Calculated properties

| crystal | space group | system | theory | result |
|---|---|---|---|---|
| CoPd<sub>2</sub>Pt | P2/m | on the lattice of CoPd2Ni | PBEsol | avg. NN distance r<sub>NN</sub> 2.592 Å; average distance from the Pt site to its 12 nearest neighbors 2.621 Å |
| Pt2Al3 | P-3m1 | on the lattice of Pt2Ga3 | PBE | c-axis resistivity–mean free path product 28.33 10⁻¹⁶ Ω m² |
| dicalcium silicate | P2<sub>1</sub>/c | -1.5% uniaxial strain along [100] | MACE-MPA-0+D3(BJ) (machine-learned potential) | ΔE vs. the undeformed cell 1.085 meV per atom; tension-positive uniaxial stress -1.683 GPa |
| MgB<sub>2</sub>H<sub>8</sub> | P4<sub>2</sub>nm | -0.5% biaxial strain in the (100) plane | optB86b-vdW | directionally averaged hole effective mass (harmonic mean) 2.019 mₑ |